Calculated properties

formula & symmetry & theory & remark & calculated E$_g$^dir [eV] \\
\hline
Cd1 O2 Zn1 & P3m1, no. 156 & PBE+D4 & doubtful: the gap is so narrow that the bands may be crossed or inverted & 0.031 \\